DFT results

According to r²SCAN+rVV10, the reaction C5H9O2* + H* → tBuCOOH at a full inhibitor layer of pivalic acid (bound by tBuCOOH + OH* → C5H9O2* + H2O; 0.7 per nm²) on SiOCH, modeled as methylated amorphous SiO₂ with 2.8 Si-CH₃ and 1.4 OH per nm² (1.45 nm² cell) (remark: one patch of a glass that a learned potential made; the saddle may be that of another motion; the slab may have a lower form) has a H-O distance at the transition state (a bond that the reaction forms) of 2.67 Å, a O-Si distance at the transition state (a bond that the reaction forms) of 3.71 Å, a O-H distance at the transition state (a bond that the reaction breaks) of 0.96 Å, a O-Si distance at the transition state (a bond that the reaction breaks) of 1.99 Å, a lower bound on the transition state's imaginary frequency of 146 cm-1 and a zero-point correction to the activation barrier of -0.02 eV.